Compound & Symmetry & System & Functional & Mean distance from N to 3 C neighbours (for the defect's N) [Å] \\
\hline
carbon & Fd-3m & complex formed by the vacancy and substitutional N, charge +1, C3v symmetry & PBEsol at r2SCAN's lattice & 1.479 \\